At the DFT-PBE level, Rb₂LiAu₃ in P-3m1 shows a volume of 34 A^3/atom.
According to DFT-PBEsol, Si substituting for Ga (next to 1 As and 3 P) in CuPt-ordered Ga2PAs in R3m (7.14% Si) has a unit cell dimension a of 3.929 Å, a lattice constant c of 19.20 Å, a ⟨d⟩ from the doped site to its 4 NNs of 2.334 Å and a relative change in volume per atom of 0.223 %.
According to DFT-PBEsol, ScInGa₂O₆ in R3 has an electron band mass of 0.29 m₀.
According to DFT-HSE06, a 2D sheet of α-GaGeTe (1 layer) has a theoretical Eg of 1.6 eV.
According to PBE+D3, Sb incorporated on the Ge sublattice in a sheet of ordered Si₀.₅Ge₀.₅SSe (25% Sb) has an average DOS within approximately ±0.4 eV of the Fermi level of 0.138 states/eV per atom.
According to GFN1-xTB (tight binding), ordered Si₀.₅Ge₀.₅ in P6₃/mmc has a theoretical maximum gap around the Fermi energy of 0.215 eV and a theoretical highest occupied to lowest unoccupied eigenvalue gap of 0.215 eV. Experimentally, Si0.5Ge0.5 (alloy, amorphous) has an optical gap of 1.43 eV (film, hydrogenated a-Si,Ge:H, about 50 at.% Ge, magnetron sputtered, Tauc plot).
At the DFT-PBEsol level, As substituting for S in a sheet of PtSSe (25% As) shows an average DOS within approximately ±0.4 eV of the Fermi level of 0.448 states/eV per atom.
According to GFN1-xTB (tight binding), a neutral C-on-Si antisite defect in Ge₂SiC in P-4m2 (32-atom cell) has an average DOS within approximately ±0.4 eV of the Fermi level of 0.095 states/eV per atom.
At the DFT-PBEsol level, a (100) slab of NbAs in I4₁md (8.6 Å film) shows a work function φ of 4.7 eV.
According to DFT-PBE, the (11-20) surface of HgZnS2 in P3m1 (7.9 Å film) has an ionisation energy of 5.9 eV.
At the WC level, a (001) slab of AuAl in Pnma (6.3 Å film) (remark: doubtful: it includes the strain energy of another functional's geometry) shows a surface energy γ of 1.5 J/m2.
According to DFT-PBEsol, a (11-20) slab of MgInAlO₄ in R3m (4.9 Å film) has a theoretical Eg of 1.7 eV.
According to PET-OMat-S (machine-learned potential), a neutral Ge-on-Si antisite defect (next to 1 Ge and 3 Sn) in ordered Sn₀.₅Ge₀.₂₅Si₀.₂₅ in P3m1 (32-atom cell, from the pure elements) has an E_f of -0.2 eV.
According to MACE-MPA-0 (machine-learned potential), a (010) slab of Ga₃PAs₂ in Imm2 (11.8 Å film) has a surface energy γ of 0.6 J/m2.
According to DFT-PBE, TaNbO5 in Pmc21 has a volume of 18 A^3/atom.
At the DFT-PBEsol level, a (100) slab of LiGaS₂ in Pmn2₁ (13.3 Å film) shows an ionisation energy of 6.0 eV.